Calculated properties

When the band of the symmetric C-H stretch of CH2 bonded to C and N (one mode per cell) at the reacting site after the step O-H* + (O)2Hf(NEtMe)2* → (O)3Hf(NEtMe)* + HNEtMe (earlier: Hf(NEtMe)4 binds at O-H and loses NEtMe as HNEtMe, then the grafted group loses NEtMe as HNEtMe to another O-H) on a-SiO2 terminated by OH at an areal density of 4.1 nm⁻² (slab model with a cell area of 1.5 nm²) is calculated with r²SCAN+rVV10 (remark: one small patch, and a learned potential made the glass; the product may have lower forms), the mean length of the stretching bonds is 1.100 Å and the Cartesian force constant between the bond's two atoms (along the bond) is 27.8 eV/Å².
When the band of the symmetric C-H stretch of CH3 bonded to N (the lower in wavenumber of 2 such; 2 modes per cell) at the reacting site after the step SiMe2(NMe2)2 → SiMe2(NMe2)* + NMe2* on bare (-111) surface of monoclinic HfO2 (slab model with a cell area of 1.3 nm²) is calculated with rev-vdW-DF2 (remark: the product may have lower forms), the mean length of the stretching bonds is 1.113 Å.